Computed values

We ran r²SCAN on Ta<sub>2</sub>W<sub>2</sub>Co<sub>2</sub>PbSn (I4/mmm) and found that its largest atomic moment is 1.20 μB, its magnetisation is 0.00 T, its size of the spin polarisation at Fermi level is 0.00 % and its lead of parallel spins over the best other order is -5 meV per magnetic atom.